According to r2SCAN+D3(BJ), SnPt2Se6 [C2/m] (-0.5% uniaxial strain along [010]) has a first-shell Pt bond distance (max.) of 2.517 Å and a mean ε_trans of 0.140 %.

At the r²SCAN level, Pt3Pd2In [Fddd] (-2% biaxial strain in the (001) plane) shows a first-shell Pt bond distance (max.) of 2.896 Å and a relative change in the (001) interplanar spacing of 2.607 %.

At the r²SCAN level, NbPt3 [Pmmn] (+0.5% biaxial strain in the (001) plane) shows a first-shell Pt bond distance (max.) of 2.842 Å and a relative change in the (001) interplanar spacing of -0.429 %.

According to r2SCAN+D3(BJ), C2I4O2Pt2 [C2/c] (-2.25% biaxial strain in the (001) plane) has a first-shell Pt bond distance (max.) of 1.845 Å.

According to GGA-PBEsol, Mn2FePtNi8 [Cm] (+1.6% biaxial strain in the (100) plane) has a first-shell Pt bond distance (max.) of 2.596 Å and a relative change in the (100) interplanar spacing of -1.099 %.

According to r²SCAN, Zr8Pt4Zn3Hg [Immm] has a first-shell Pt bond distance (max.) of 3.191 Å.

According to r²SCAN, K4Pt2Te3Se [Cm] (+1.6% biaxial strain in the (100) plane) has a first-shell Pt bond distance (max.) of 2.670 Å and a relative change in the (100) interplanar spacing of -1.185 %.

According to r²SCAN, Mo2IrAg2Pt3 [Pmm2] (-1% uniaxial strain along [001]) has a first-shell Pt bond distance (max.) of 2.835 Å and a mean ε_trans of 0.324 %.

According to GGA-PBEsol, Pd8Ni3Pt [P1] (-0.8% uniaxial strain along [100]) has a first-shell Pt bond distance (max.) of 2.871 Å and a mean ε_trans of 0.321 %.

According to r²SCAN, La2Pt2SiGe3 [Amm2] (-1.5% uniaxial strain along [001]) has a first-shell Pt bond distance (max.) of 2.542 Å and a mean ε_trans of 0.542 %.

At the r2SCAN+rVV10 level, TiSn2PtS8 [Cm] (at 2 GPa) shows a first-shell Pt bond distance (max.) of 2.392 Å and a ΔV/V of -5.321 %.

At the GGA-PBEsol level, Fe2CoPt2Ni3 [Pmmm] (-2.25% uniaxial strain along [100]) shows a first-shell Pt bond distance (max.) of 2.605 Å and a mean ε_trans of 0.831 %.